{"formula": "4H-SiC", "case": "pair made of a vanadium dopant on a silicon site and a fluorine dopant on a carbon site, 4H polytype, charge 0, spin 1, on the hexagonal site of Si and the quasi-cubic site of C, about Cs symmetry, nucleus: Si with 4 C at 1.85 to 1.91 Å, 3.07 Å from the atom with the most spin, mean of 2 alike", "xc": "DD-PBE0 on HSE06 geometries", "remark": "the isotropic part lacks core polarization", "²⁹Si isotropic hf coupling (A_xx + A_yy + A_zz)/3 [MHz]": -12.1, "²⁹Si anisotropic HFCC A_aniso (A∥ = A_iso + 2A_aniso) [MHz]": -0.83}